Computed values

HSE06 on r2SCAN geometries predicts that an O atom (bonded to 1 In, 1 Ga and 1 Zn at 1.81 to 2.05 Å) in low-density a-InGaZnO4 model with ρ = 4.75 g·cm⁻³ (defect-free quenched configuration #1) (remark: such values missed their lab check; a learned potential made the glass; the sign means little, as η is near 1) has a ¹⁷O quadrupole coupling constant (C_Q) of -5.20 MHz.